First-principles data

Pb23ZnO24 (Amm2) | HSE06+D3 | calculated band gap with spin-orbit coupling 1.83 eV | density 9.50 g/cm³ | energy above competing phases 23 meV/atom
orthorhombic Nb$_{8}$Ta$_{3}$SbO$_{28}$F$_{4}$ (Cmmm, #65) | HSE06 | calculated band gap with spin-orbit coupling 3.37 eV | density 6.11 g/cm³ | energy above competing phases 19 meV/atom